First-principles data

We ran GGA-PBE on HfMoSeTe3 (P3m1) ((0001) plane strained biaxially by +1%) and found that its calculated energy band gap is 0.00 eV. We ran RPBE on BaAl2HfO6 (R32) and found that its calculated energy band gap is 3.24 eV.